Calculated properties

the nickel platinum aluminum silicide Ni2Pt2AlSi7 [Fmm2] was studied in LDA (remark: doubtful: it includes the strain energy of another functional's geometry), where its energy of mixing from NiPtAl4 and NiPtSi4 in the P4/mmm structure equals -50.43 meV/atom.